DFT results

Task: estimate the HSE06 hybrid DFT result for Al3Cu2ZnZrSc2 (space group Amm2, #38).
Answer: V/N 17.1 Å^3/atom

Task: estimate the r2SCAN meta-GGA result for Ga4CdSb4Te (space group R3m, #160).
Answer: effective mass of electrons 0.02 m₀

Task: estimate the r2SCAN meta-GGA result for the barium tungsten sulfide BaW2S6 (space group C2/m, #12).
Answer: lowest zone-centre optic mode frequency (negative when imaginary) 26.37 cm^-1

Q: What does r2SCAN meta-GGA give for YInSc2Al2N6 (space group Cm) (+1.5% shear strain between [001] and [010])?
A: The lowest zone-centre optic mode frequency (negative when imaginary) is 135.6 cm^-1, the relative permittivity εr (electronic contribution, averaged over directions) is 7.530 and the zero-frequency electronic refractive index (directional average) is 2.744.

Task: estimate the r2SCAN meta-GGA result for the iron cobalt germanide Fe2CoGe (space group P4/mmm, #123) (+1% equibiaxial strain in (100)).
Answer: lowest zone-centre optic mode frequency (negative when imaginary) 157.7 cm^-1

Task: estimate the DFT (PBEsol) result for CdBe3Se2Te2 (space group Fmm2, #42).
Answer: effective mass of electrons 0.33 m₀

Q: What does DFT (PBEsol) give for ZnSiN2 (zinc silicon nitride) (space group P3m1, #156) (at a pressure of 9 GPa)?
A: The calculated smallest direct gap is 0.988 eV.

Q: What does r2SCAN meta-GGA give for the yttrium scandium indium selenide YSc2In3Se6 (space group C2/m, #12)?
A: The calculated energy gap is 0.57 eV.

Q: What does BEEF-vdW give for HfSn2Te6 (space group P-3m1)?
A: The calculated energy gap is 0.00 eV.

Task: estimate the HSE06 hybrid DFT result for Mo2SSeTe2 (space group R3m, #160) (-2.4% equibiaxial strain in (0001)).
Answer: calculated smallest direct gap 1.605 eV

Q: What does r2SCAN meta-GGA give for LaSc5O9 (space group Cm) (-1.6% uniaxial strain along [010])?
A: The longest La bond length in the first coordination shell is 2.579 angstrom and the mean strain normal to the load axis is 0.454 %.

Task: estimate the DFT (PBEsol) result for BaZn2InSn (space group I-4m2) (on the lattice of BaAu2InSn).
Answer: ρ × λ parallel to the c axis 28.12 10⁻¹⁶ Ω m²

Task: estimate the r2SCAN meta-GGA result for CaMgZn2Ga (space group I-4m2).
Answer: V/N 20.2 Å^3/atom

Task: estimate the DFT (PBEsol) result for PtPd2Te3Se3 (space group R3, #146).
Answer: bulk modulus K 73 GPa

Task: estimate the HSE06+BSE result for Cs2O8IBr (space group I-4m2) (+1.5% biaxial strain in the (001) plane).
Answer: binding energy Eb of the lowest-energy direct exciton 2.879 eV and energy of the first bright exciton 3.171 eV

Q: What does r2SCAN meta-GGA give for the tantalum titanium aluminum boride TaTi2AlB (space group P4/mmm, #123)?
A: The ΔHf is -0.35 eV atom⁻¹.

Task: estimate the DFT (PBEsol) result for V2S3 (vanadium(III) sulfide) (space group R-3c, #167) (at a pressure of 6 GPa) (remark: without LO-TO splitting).
Answer: highest-frequency Γ mode without LO–TO splitting 472 cm^-1

Q: What does r2SCAN meta-GGA give for GaAlNb7TaGe2 (space group P1, #1)?
A: The calculated energy gap is 0.00 eV.

Q: What does TASK give for BaHfS3 (barium hafnium sulfide) (space group Cmmm, #65) (remark: doubtful)?
A: The effective mass of electrons is 0.34 m₀.

Q: What does N12 give for ordered W0.75Mo0.25Ta2 (space group Immm, #71) (at a pressure of 4 GPa)?
A: The density of states N(E) averaged over approximately EF ± 0.4 eV is 0.934 states/eV per atom.

Task: estimate the HSE06 hybrid DFT result for In2GaAs3 (space group P3m1).
Answer: calculated energy gap 0.38 eV

Q: What does GW (G₀W₀@HSE06) give for ordered Si0.5Ge0.5 (space group Pnnm, #58)?
A: The calculated energy gap is 1.03 eV.
In the lab, Si0.5Ge0.5 (alloy, amorphous) shows an optical gap of 1.43 eV (film, hydrogenated a-Si,Ge:H, about 50 at.% Ge, magnetron sputtered, Tauc plot).

Task: estimate the r2SCAN meta-GGA result for Zr6NiGa2 intermetallic (space group P-62m, #189) (at a pressure of 6 GPa).
Answer: lowest zone-centre optic mode frequency (negative when imaginary) 111.0 cm^-1

Task: estimate the SevenNet-0 (machine-learned potential) result for RbK2ReO4 (space group I-4) (-0.8% biaxial strain in the (001) plane).
Answer: lowest zone-centre optic mode frequency (negative when imaginary) 62.14 cm^-1

Task: estimate the DFT (PBEsol) result for ZnTiO3 (space group Cmc21).
Answer: ΔHf -2.40 eV atom⁻¹
As measured, ZnTiO3 (R-3) has a formation enthalpy of -309.1 kcal/mol (298 K).

Task: estimate the DFT (PBEsol) result for SrPbO3 (strontium plumbate) (space group R-3, #148) (lattice parameters set to BaPbO3 values).
Answer: static dielectric constant κ 16.7

Task: estimate the r2SCAN+D3(BJ)-ATM result for Sn2Mg2GeO8 (space group C2, #5).
Answer: static dielectric constant κ 9.2

Task: estimate the PET-OMat-S+D3(BJ) (machine-learned potential) result for ordered Sn0.5Si0.5O2 (space group Cmmm, #65).
Answer: V/N 10.1 Å^3/atom

Q: What does r2SCAN+rVV10 give for Ti5ZnAl4 intermetallic (space group P4/mmm, #123)?
A: The density of states N(E) averaged over approximately EF ± 0.2 eV is 0.861 states/eV per atom.

Q: What does r2SCAN meta-GGA give for the magnesium lanthanum mercury phosphide Mg2LaHgP3 (space group P63/mmc, #194) ([11-20] axis strained by +2.4%, remaining dimensions unchanged)?
A: The calculated energy gap is 0.00 eV.

Q: What does DFT (PBEsol) give for PbSnGe4S2Te4 (space group Cm, #8)?
A: The V/N is 25.8 Å^3/atom.

Q: What does HSEsol give for PtNi5 intermetallic (space group P-6m2, #187) (remark: doubtful)?
A: The V/N is 11.9 Å^3/atom.